HSE06 hybrid DFT run on CsKGa2Pb2 [P4mm, no. 99] (remark: doubtful: it relaxed to a cell whose proportions differ from the given one's by over 8%) finished: lowest optical phonon at the zone centre (negative if imaginary) = 13.74 cm⁻¹
MACE-MPA-0 (machine-learned potential) run on Nb10CrRe [I4/mmm, no. 139] finished: lowest optical phonon at the zone centre (negative if imaginary) = 68.50 cm⁻¹
DFT (PBEsol) run on MgSe [P42/mnm] finished: lowest optical phonon at the zone centre (negative if imaginary) = 22.56 cm⁻¹, mean lattice thermal conductivity at 300 K = 6.552 W/(m K), lattice thermal conductivity across the c axis at 300 K = 5.930 W/(m K), lattice thermal conductivity along the c axis at 300 K = 7.795 W/(m K), mean lattice thermal conductivity at 300 K with a single isotope of each element = 6.765 W/(m K)
r2SCAN meta-GGA run on In2GaAl2Sb5 [R3m, no. 160], pressure: 2 GPa finished: lowest optical phonon at the zone centre (negative if imaginary) = 27.59 cm⁻¹
PET-MAD-S 1.6 (machine-learned potential) run on RhPdCuAl [F-43m, no. 216], pressure: 6 GPa finished: lowest optical phonon at the zone centre (negative if imaginary) = 189.1 cm⁻¹
r2SCAN meta-GGA run on Sr3BeN2O [P4/mmm] finished: lowest optical phonon at the zone centre (negative if imaginary) = 81.18 cm⁻¹, mean lattice thermal conductivity at 300 K = 5.472 W/(m K), lattice thermal conductivity across the c axis at 300 K = 6.538 W/(m K), lattice thermal conductivity along the c axis at 300 K = 3.339 W/(m K), mean lattice thermal conductivity at 300 K with a single isotope of each element = 5.488 W/(m K)
rVV10 run on C2H3AgClN [P2_1/m, no. 11], pressure: 3 GPa finished: lowest optical phonon at the zone centre (negative if imaginary) = 34.09 cm⁻¹
r2SCAN meta-GGA run on CrC2 [P6/mmm, no. 191] (remark: not the ground state) finished: lowest optical phonon at the zone centre (negative if imaginary) = -566.1 cm⁻¹
DFT (PBEsol) run on HfAl2Si [I4/mmm, no. 139] finished: lowest optical phonon at the zone centre (negative if imaginary) = 130.6 cm⁻¹, resistivity from phonons at 300 K (in the basal plane) = 22.48 μΩ cm, resistivity from phonons at 300 K (along c) = 16.28 μΩ cm, electron-phonon coupling constant λ = 0.502, electrons' mean free path at 300 K = 6.711 nm
DFT-LDA run on CoNiP [P4/nmm, no. 129] finished: lowest optical phonon at the zone centre (negative if imaginary) = 117.2 cm⁻¹
PET-MAD-S 1.6 (machine-learned potential) run on Zr2BiSb [R3m], -1.5% uniaxial strain along [0001] finished: lowest optical phonon at the zone centre (negative if imaginary) = 109.0 cm⁻¹
r2SCAN meta-GGA run on LiCaRuGa3 [R3m, no. 160] finished: lowest optical phonon at the zone centre (negative if imaginary) = 114.5 cm⁻¹